According to DD-PBE0 on HSE06 geometries, manganese substituting for gallium next to a missing gallium atom in α-GaN (charge -3, spin 2, about Cs symmetry, nucleus: Ga with 4 N at 1.92 to 1.96 Å, 3.24 Å from the atom with the most spin, mean of 2 alike) (remark: may be spin-contaminated; the isotropic part lacks core polarization) has an A_iso(⁶⁹Ga) of 11.3 MHz and a ⁶⁹Ga anisotropic hyperfine parameter b (A∥ = a + 2b) of 0.64 MHz.